SrRhCuSi2 (space group I-4m2) | r²SCAN | zz component of the Sr electric-field-gradient tensor in its principal axis system: -1.65 ×10²¹ V/m² | EFG asymmetry (Sr): 0.00 | absolute value of the nuclear quadrupole coupling constant of strontium: 12.1 MHz | highest zero-field quadrupole resonance frequency of the Sr nuclei: 2.02 MHz | zz component of the Rh electric-field-gradient tensor in its principal axis system: -3.06 ×10²¹ V/m² | EFG asymmetry (Rh): 0.00
K2PbCl4 (space group Pbam) | r²SCAN+rVV10 shifted to the HSE06 gap | refractive index for 589 nm light polarised parallel to the a-axis: 1.79 | nb(589 nm): 1.81 | refractive index at 589 nm for light polarized along c: 1.82